Computed values

Compound; Symmetry; Case; Theory; Remark; Result
KFe2As2; I4/mmm; -; LDA; -; "density of electronic states g(E) within roughly 0.4 eV on either side of the Fermi level 0.845 states/eV per atom; spin polarisation in the vicinity of the Fermi level -41.61 %; highest spin magnetic moment among all atomic sites 0.572 μB"
Ba-Sr compound BaSr3; Fm-3m; point defect Ba_i[0], supercell size: 32 atoms; r2SCAN+SOC; -; density of electronic states g(E) within roughly 0.4 eV on either side of the Fermi level 1.353 states/eV per atom
Pt6Ti2Si7Ge; P1; large pair separation; PBE; -; "density of electronic states g(E) within roughly 0.4 eV on either side of the Fermi level 0.507 states/eV per atom; E_int of the pair (< 0 for attraction) -0.029 eV"
AlGa2N2P; P3m1; point defect Cd_Al (3-fold site), 1 out of 6; PBE; -; density of electronic states g(E) within roughly 0.4 eV on either side of the Fermi level 0.062 states/eV per atom
Al-Cu compound Al3Cu; Pm-3m; -; r2SCAN; -; density of electronic states g(E) within roughly 0.4 eV on either side of the Fermi level 0.346 states/eV per atom
PtSTe; Cm; -; r2SCAN; -; density of electronic states g(E) within roughly 0.4 eV on either side of the Fermi level 0.250 states/eV per atom
LaPd2Sb2 (lanthanum palladium antimonide); P4/nmm; -; PBEsol; -; density of electronic states g(E) within roughly 0.4 eV on either side of the Fermi level 0.407 states/eV per atom
Lu-Ni-Zn-In compound LuNiZnIn; F-43m; -; PBEsol; doubtful; density of electronic states g(E) within roughly 0.4 eV on either side of the Fermi level 0.426 states/eV per atom
antiperovskite AuCa3N; -; point defect C_N, doped with 14.3% carbon; PBEsol; -; density of electronic states g(E) within roughly 0.4 eV on either side of the Fermi level 0.540 states/eV per atom
TiOTe; P3m1; -; PBEsol; doubtful; density of electronic states g(E) within roughly 0.4 eV on either side of the Fermi level 0.567 states/eV per atom
Pd5PtGa2; I4/mmm; -; PBE; doubtful; density of electronic states g(E) within roughly 0.4 eV on either side of the Fermi level 0.745 states/eV per atom
HfZr3N4 (hafnium zirconium nitride); Pm-3m; point defect C_N (next to 6 Zr), 1 out of 32; r2SCAN; -; density of electronic states g(E) within roughly 0.4 eV on either side of the Fermi level 0.326 states/eV per atom
BaIn4Si3 (barium indium silicide); P4/mmm; point defect Ge_Si (8-fold site), doped with 16.7% germanium; PBE+SOC; -; density of electronic states g(E) within roughly 0.4 eV on either side of the Fermi level 0.486 states/eV per atom
ZrTiHf2C2N2; P4/mmm; neutral Hf vacancy, 32-atom cell; r2SCAN; -; density of electronic states g(E) within roughly 0.4 eV on either side of the Fermi level 0.239 states/eV per atom
Hf2CSn MAX phase; P6_3/mmc; -; r2SCAN; doubtful; density of electronic states g(E) within roughly 0.4 eV on either side of the Fermi level 0.299 states/eV per atom
Ir; -; -; PBE; -; density of electronic states g(E) within roughly 0.4 eV on either side of the Fermi level 0.929 states/eV per atom